Computed values

Li/B co-doped rocksalt ZnO with 8.33% Li and 8.33% B on the cation sites, stress-free, Zn40Li4B4O48 SQS supercell, one configuration by HSE06 on r2SCAN+rVV10 geometries (remark: not checked against measurements) → highest filled level relative to the wurtzite phase's (aligned at the anions) -0.15 eV, lowest empty level relative to the wurtzite phase's (aligned at the anions) 0.24 eV
Be/Sn co-doped rocksalt AlN with 8.33% Be and 8.33% Sn on the cation sites, stress-free, Al40Be4Sn4N48 SQS supercell, one configuration by HSE06 on r2SCAN+rVV10 geometries (remark: not checked against measurements) → highest filled level relative to the wurtzite phase's (aligned at the anions) 0.50 eV, lowest empty level relative to the wurtzite phase's (aligned at the anions) 1.31 eV
cation-deficient rocksalt Zn0.67Mg0.33O with 4.17% Hf and 4.17% compensating vacancies on the cation sublattice, stress-free, Zn28Mg16Hf2O48 SQS supercell, one configuration by HSE06 on r2SCAN+rVV10 geometries (remark: not checked against measurements) → highest filled level relative to the wurtzite phase's (aligned at the anions) 0.21 eV, lowest empty level relative to the wurtzite phase's (aligned at the anions) 0.64 eV
zincblende AlN with 16.7% Y cation substitution, stress-free, Al40Y8N48 SQS supercell, one configuration by HSE06 on r2SCAN+rVV10 geometries (remark: not checked against measurements) → highest filled level relative to the wurtzite phase's (aligned at the anions) 0.04 eV, lowest empty level relative to the wurtzite phase's (aligned at the anions) -0.46 eV
layered hexagonal (held flat) AlN with Be on 16.7% of the cation sites and Si on 16.7% of the cation sites, stress-free, one quasi-random Al32Be8Si8N48 cell by HSE06 on r2SCAN+rVV10 geometries (remark: not checked against measurements) → highest filled level relative to the wurtzite phase's (aligned at the anions) 0.93 eV, lowest empty level relative to the wurtzite phase's (aligned at the anions) -0.11 eV
Be-Ge co-doped h-BN-like GaN (25% Be, 25% Ge of cation sites), constrained to be planar, stress-free, Ga24Be12Ge12N48 SQS supercell, one configuration by HSE06 on r2SCAN+rVV10 geometries (remark: not checked against measurements) → highest filled level relative to the wurtzite phase's (aligned at the anions) 1.04 eV, lowest empty level relative to the wurtzite phase's (aligned at the anions) -0.26 eV
layered hexagonal Zn0.67Mg0.33O with In donors on 12.5% of the cation sublattice and compensating metal-site vacancies on 6.25% of it, flat layers imposed, stress-free, Zn23Mg16In6O48 SQS supercell, one configuration by HSE06 on r2SCAN+rVV10 geometries (remark: not checked against measurements) → highest filled level relative to the wurtzite phase's (aligned at the anions) 0.17 eV, lowest empty level relative to the wurtzite phase's (aligned at the anions) 0.13 eV
zinc blende GaN with Zn on 12.5% of the cation sites and Ge on 12.5% of the cation sites, stress-free, one quasi-random Ga36Zn6Ge6N48 cell by HSE06 on r2SCAN+rVV10 geometries (remark: not checked against measurements) → highest filled level relative to the wurtzite phase's (aligned at the anions) -0.27 eV, lowest empty level relative to the wurtzite phase's (aligned at the anions) -0.05 eV
layered hexagonal (held flat) Zn0.67Mg0.33O with S on 4.17% of the anion sites, stress-free, one quasi-random Zn32Mg16O46S2 cell by HSE06 on r2SCAN+rVV10 geometries (remark: not checked against measurements) → highest filled level relative to the wurtzite phase's (aligned at the anions) 0.32 eV, lowest empty level relative to the wurtzite phase's (aligned at the anions) 0.10 eV
layered hexagonal (held flat) ZnO with Li on 8.33% of the cation sites and Y on 8.33% of the cation sites, stress-free, one quasi-random Zn40Li4Y4O48 cell by HSE06 on r2SCAN+rVV10 geometries (remark: not checked against measurements) → highest filled level relative to the wurtzite phase's (aligned at the anions) 0.11 eV, lowest empty level relative to the wurtzite phase's (aligned at the anions) 0.01 eV